DFT results

Crystal & Space group & Case & Functional & Remark & Result \\
\hline
amorphous Ga-Zn oxide (Ga:Zn = 2:1) & - & O atom (neighbours Ga at 1.81 Å (which has 4 O), Ga at 1.85 Å (4 O), Ga at 2.17 Å (4 O); 2.59 Å from the defect) at an O vacancy holding one H (charge -1; as H on metal; the missing O was bonded to 3 Ga; nearest metals Ga at 1.4 Å, Ga at 1.6 Å, Ga at 2.2 Å, Ga at 3.4 Å and Zn at 3.4 Å) & r²SCAN & such values missed their lab check; a learned potential made the glass; metals trap two of the electrons, and in HSE06 such forms are almost never as stable as charge +1 & ¹⁷O quadrupolar coupling constant C_Q -5.57 MHz; quadrupolar asymmetry 0.84 \\
solution-phase process Si(CH3)3(OSi(OH)3) + NH3 → Si(CH3)3(NH2) + Si(OH)4 (solvent: water) & - & un-ionized molecules at 1 M in pure water, without explicit solvation & LC-ωPBE-D3(BJ)/SMD//B3LYP-D4 & checked against only a few measurements & Δ_rG(25 °C) 57.9 kJ mol⁻¹ \\
surface dissociation step SiFI2* + * → SiI2* + F* on Co/Si-terminated CoSi(100) & - & - & RPBE//rev-vdW-DF2 & not checked against measurements & reaction energy relative to isolated adsorbed species, without coadsorbate interactions 0.19 eV \\
wurtzite CoO(0001) with 5.7 bridging OH per nm² (a model of native cobalt oxide) & - & reaction [C4H9S]* + Ru(EtCp)2 → EtCp* + [C4H9S]Ru(EtCp) (Ru(EtCp)2 = bis(ethylcyclopentadienyl)ruthenium) at a full inhibitor layer of butanethiol (bound by BuSH + OH* → C4H9S* + H2O; 5.7 per nm²), less one molecule per cell,, 10 Pa gas pressure, 1.40 nm² cell & transition-state theory on rev-vdW-DF2//r2SCAN+rVV10 & not checked against measurements; from a constrained structure, not a true saddle; its electronic state is in doubt; this method nearly closes the oxide's gap; with estimated vibrations & common logarithm of the forward reaction rate coefficient (per second, from the adsorbed state) at 250 °C -47.8 \\
the gas-phase oxygen transfer RhCl(CO) + N2O → RhOCl(CO) + N2 & - & - & transition-state theory with Eckart tunneling on PBE0-D3(BJ)//ωB97X-D3(BJ) & the same calculation in ωB97M-V missed its lab check on rates & common logarithm of the high-pressure limiting rate coefficient in cm³ molecule⁻¹ s⁻¹ at 100 °C -25.0; common logarithm of the high-pressure limiting rate coefficient in cm³ molecule⁻¹ s⁻¹ at 200 °C -22.3; common logarithm of the high-pressure limiting rate coefficient in cm³ molecule⁻¹ s⁻¹ at 300 °C -20.6; common logarithm of the high-pressure limiting rate coefficient in cm³ molecule⁻¹ s⁻¹ at 400 °C -19.3 \\
fluorinated bixbyite Y2O3(111), with 3.1 bridging F per nm² & - & surface Y atom (bonded to 4 O and 2 F; 1.0 Å below the surface's top heavy atom; one of 3 alike) & r2SCAN ΔSCF on r2SCAN+rVV10 geometries & its lab check passed, but had no case like this; less sure for a transition metal in a compound & XPS chemical shift of Y 3d5/2 from the substrate component 0.75 eV; Y 3d5/2 initial-state shift vs. the substrate line 0.58 eV; core-hole screening contribution to the Y 3d5/2 BE shift relative to the substrate signal 0.17 eV \\
4H-SiC(000-1) with bilayer-height steps and H termination away from the reaction site & - & reaction C2H4(g) → C2H4* (addition to dangling bonds; one C atom bonds to each site) at an atom of a step's edge and the lower terrace's nearest (bare Si and bare C), periodic surface cell, 2.62 nm² & r2SCAN+rVV10 & - & ZPE(product) − ZPE(separated reactants) 0.18 eV \\
surface dissociation step CH3CH2CH2CH3* + * → CH3CH2CH2CH2* + H* on N/Ti-terminated TiN(100) & - & - & rev-vdW-DF2 & not checked against measurements & reaction energy relative to isolated adsorbed species, without coadsorbate interactions 1.08 eV \\
isolated slab with 6 metal-atom layers built from bulk P21/c Hf0.5Zr0.5O2 in the (011) orientation & - & bare, with alternating planes of hafnium and zirconium & r2SCAN+rVV10 & not checked against measurements & surface formation energy (mean of both faces) 1.88 J/m2; ΔE_tot w.r.t. the bulk P21/c phase 735.9 meV per cation; size of the vacuum-level shift from one face to the other 0.00 eV \\
Mo (110), bare & - & reaction [C4H7O]* + Mo(NtBu)2(NMe2)2 → NMe2* + [C4H7O]Mo(NtBu)2(NMe2)* (Mo(NtBu)2(NMe2)2 = bis(tert-butylimido)bis(dimethylamido)molybdenum) at a full inhibitor layer of butanal (bound by butanal → C4H7O* + ½ H2; 5.9 per nm²), 10 Pa gas pressure, 1.54 nm² cell & transition-state theory on r2SCAN+rVV10 & not checked against measurements; a structure isn't fully relaxed; from a constrained structure, not a true saddle; the final products' energy is unknown; with estimated vibrations & log10(net TOF / s⁻¹) at 150 °C, without competing reactions -71.2; log10(net TOF / s⁻¹) at 250 °C, without competing reactions -58.8; log10(net TOF / s⁻¹) at 350 °C, without competing reactions -50.4 \\
Re(0001) with 8.6 F/nm² on the terrace & - & etch step *ReO3 + *F → ReO3F(g) (the Re is an adatom, and takes F from the terrace), 1.05 nm^2 surface supercell & RPBE//r2SCAN+rVV10 & not checked against measurements; a higher saddle may lie on the way; other bonds change too & activation energy barrier 0.52 eV; reverse activation barrier relative to the adsorbed products 0.89 eV; overall barrier including desorption (largest rise from any state to a later one) 1.15 eV \\
amorphous 4:2:3 indium-gallium-zinc oxide & - & In atom (with a share of the trapped electrons; neighbours O at 2.19, 2.20, 2.24, 2.28 and 2.63 Å; nearest metal Ga at 2.78 Å; 1.84 Å from the defect) at an O vacancy (charge 0; the missing O was bonded to 2 In and 1 Ga; nearest metals Ga at 1.4 Å, In at 1.8 Å, In at 2.3 Å, Zn at 2.7 Å and Zn at 3.4 Å) & HSE06 ΔSCF on r2SCAN geometries & not checked against measurements; a learned potential made the glass & indium 3d core-level binding energy minus its mean value in the film without defects -0.39 eV \\
[1-210] symmetric tilt grain boundary with (10-11) boundary plane in hcp Os & - & - & PBEsol & the same calculation in r2SCAN missed its lab check & GBE (grain boundary energy) 0.789 J/m2 \\
m-O2Zr & - & Cl_O–F_O, most stable geometry for each charge state & DD-r2SCAN & not checked against measurements & V_rel (q = 0) 5.0 Å^3; strain derivative of the formation energy in charge state 0 under tensile biaxial strain in the (001) plane -231 meV/%; ∂E_form/∂ε for [100] uniaxial loading with free lateral relaxation, tensile strain positive, charge 0 -8 meV/% \\
diamond-cubic Ge & Fd-3m & N on Ge's site next to interstitial F, at the measured lattice, charge 0, atom: N with 3 Ge at 1.94 to 1.96 Å and 1 F at 2.45 Å, part of the defect & r²SCAN & - & ground-state partial charge on nitrogen from Bader analysis -1.31 e \\
transfer of one H atom from adsorbed cyclo[CH2CH2CH2CH2CHCH] to the surface, giving cyclo[CH2CH2CH2CHCHCH]*, on the silicon-terminated (110) facet of Mo3Si & - & - & RPBE//rev-vdW-DF2 & not checked against measurements & reaction energy relative to isolated adsorbed species, without coadsorbate interactions 0.31 eV \\
gaseous AlH(OEt) & - & name: ethoxohydridoaluminium & binary-encounter-Bethe (BEB) theory on Hartree-Fock orbitals with an ωB97M-V threshold & not checked against measurements & electron-impact TICS at 50 eV 9.88 Å²; electron-impact TICS at 70 eV 10.3 Å²; electron-impact TICS at 100 eV 9.98 Å²; electron-impact TICS at 200 eV 7.84 Å²; electron-impact TICS at 500 eV 4.57 Å²; electron-impact TICS at 1000 eV 2.77 Å² \\
reactant complex of the gas-phase ligand exchange MoH2Cp2 + BCl3 → MoHCp2Cl + BHCl2 & - & spin-zero state & ωB97X-D3(BJ) & - & separation of the boron and hydrogen atoms between which the reaction forms a bond 1.32 angstrom; Mayer bond order of the new B–H bond made by the reaction 0.50 \\
Ca-doped, O-deficient tetragonal HfO2 (P42/nmc) with Ca on 6.25% of cation sites and compensating vacancies on 3.12% of O sites & - & epitaxially strained to the (111) plane of the polar phase at +2% biaxial strain, in its own lowest-energy orientation, single Hf30Ca2O62 SQS & LDA & not checked against measurements; the tetragonal cell is distorted, and is tetragonal only on average & calculated band gap E_g (counting any defect levels) 4.10 eV \\
anatase TiO2:Zr (1 Zr_Ti per 8 f.u.) & - & (101) film at +2% biaxial strain, space group P1, the ideal anatase cell's axes & PBEsol & not checked against measurements; the cell is polar, so this may be a frozen ferroelectric's response; includes local shifts around the defects & ionic polarization calculated from formal charges 2.4 μC cm⁻² \\
cubic In2O3 & - & Ge_In–N_O, charge 0, on the In site with 6 O at 2.18 Å, atom: N with 1 Ge at 1.92 Å and 3 In at 2.15 to 2.20 Å, part of the defect & PBEsol ΔSCF on r2SCAN geometries & such values missed their lab check & N 1s core-level binding energy shift relative to substitutional N on the O site in charge state -1 0.67 eV \\
Ru(C3H10N2)(H2O)4³⁺ (aq) & - & octahedral, doublet, ligand bound by 2 amine N; ligand, in any protonation state: 1,3-diaminopropane & B3LYP-D4/C-PCM with no outer waters & - & shortest bond length from Ru to the ligand's amine N 2.067 Å; longest bond length from Ru to the ligand's amine N 2.073 Å; shortest ruthenium–water bond length 2.029 angstrom; longest Ru–water bond distance 2.136 angstrom \\
AlCpI adsorbed on Al-terminated γ-TiAl(110) & - & - & rev-vdW-DF2 & this method missed its lab check & energy of formation from Al(s), CH4(g), HI(g) and H2(g) 3.13 eV \\
gas-phase DI process e⁻ + RuF(CO)4 → 2e⁻ + RuF(CO)3⁺ + CO & - & - & r2SCAN-D4//ωB97X-D3(BJ) & not checked against measurements & thermodynamic threshold energy at 0 K 9.27 eV \\
perovskite BaTiO3 & - & (110) film at +2% biaxial strain, space group Cm, pseudocubic axes a ≤ b & LDA & the same calculation in r2SCAN+rVV10 missed its lab check; the cell is polar, so this may be a frozen ferroelectric's response; r2SCAN+rVV10 missed a lab check of how strain shifts anatase's soft mode & soft-mode frequency along the a axis 151 cm⁻¹; ω_soft (E ∥ b) 151 cm⁻¹; soft-mode frequency along the c axis 151 cm⁻¹; Δε_soft/ε_ion along a 0.13; soft-mode dielectric strength normalised to the sum over all polar phonons (E ∥ b) 0.13; relative contribution of the soft mode to the lattice dielectric constant along c 0.11 \\
hydroxylated (0001) surface of hexagonal La2O3 with 10.0 OH groups per nm² & - & reaction O-H* + ZrCp(NMe2)3 → O-Zr(C5H5)(NMe2)2* + HNMe2 (first ligand exchange), periodic surface cell, 1.20 nm² & transition-state theory on ωB97M-V//r2SCAN+rVV10 & r2SCAN+rVV10 missed its lab check on barriers & log10 of the rate constant in s⁻¹ from the adsorbed state at 100 °C 9.4; log10 of the rate constant in s⁻¹ from the adsorbed state at 200 °C 10.0; log10 of the rate constant in s⁻¹ from the adsorbed state at 300 °C 10.4; log10 of the rate constant in s⁻¹ from the adsorbed state at 400 °C 10.7 \\
Sn at the coincidence interface of Mo(110) with β-Si3N4(0001) & - & one solute atom per 1.05 nm², matched at 15:2 surface cells, rotated by 19.5°, Si3N4 strained by 3.6% and 1.5% & RPBE & the same calculation in r2SCAN missed its lab check; an idealized interface, with no sites tried inside the Si3N4; the fracture surfaces are metastable; includes a transfer of charge that parted faces wouldn't have & Rice-Wang ΔW_sep per solute, solute retained on the cleaved Si3N4 surface (< 0 embrittling) -0.42 eV \\
Al-for-Hf substitution in a monoclinic HfO2(010) stack with Mo(110) electrodes on both sides & - & 2.9 Å from the outermost electrode layer at interface 1, site with 1 Mo + 5 O nearest neighbours, areal density 9.4×10¹³ cm⁻² & HSE06 & one site in one model; includes another atom's leaving its site; only its sign was checked against measurements & ΔΦ_B,n (> 0 when the effective work function increases) -0.02 eV \\
amorphous InZnO_x (In/Zn = 1/1) & - & In atom (neighbours O at 2.06, 2.10, 2.11, 2.14 and 2.17 Å; nearest metal Zn at 3.03 Å; 2.34 Å from the defect) at an O vacancy (charge +2; the missing O was bonded to 4 In; nearest metals In at 2.3 Å, In at 2.3 Å, In at 2.3 Å, In at 2.5 Å and In at 3.3 Å) & HSE06 on r2SCAN geometries & such values missed their lab check, which had only other elements; a learned potential made the glass; the structure isn't a minimum in HSE06; includes a lasting rearrangement of the glass & ¹¹⁵In quadrupolar coupling constant C_Q 222 MHz; quadrupolar asymmetry 0.42 \\
gas-phase dissociative electron attachment e⁻ + InMe3(SMe2) → InMe2(SMe2) + CH3⁻ & - & - & PBE0-D3(BJ)//ωB97X-D3(BJ) & not checked against measurements & thermodynamic threshold energy at 0 K 2.78 eV \\
host O atom near the interface of a-HfO2 on a-InGa3Zn2O8 & - & 5.8 Å into the amorphous HfO2 from interface 1, total charge +1, reaction: O-H → H on another O, sought towards the channel's middle & HISS + transition-state theory with a kT/h prefactor & one path at one site in one model; an end point may not be fully relaxed; not checked against measurements & log10 k_−1 (k_−1 in s⁻¹, reverse step, ZPE-corrected) at 125 °C 10.3; log10 k_−1 (k_−1 in s⁻¹, reverse step, ZPE-corrected) at 400 °C 11.6 \\
the reaction CH3CH2C* → CH3CHC* + H* on Ir(111) & - & - & harmonic transition-state theory on optB88-vdW//rev-vdW-DF2 & the same calculation in rev-vdW-DF2 missed its lab check on barriers & log10 of the forward rate coefficient in s⁻¹ at 200 °C 4.5; log10 of the forward rate coefficient in s⁻¹ at 300 °C 6.0; log10 of the forward rate coefficient in s⁻¹ at 400 °C 7.0; log10 of the site-normalized backward rate constant in s⁻¹ at unit coverages, 300 °C 6.5 \\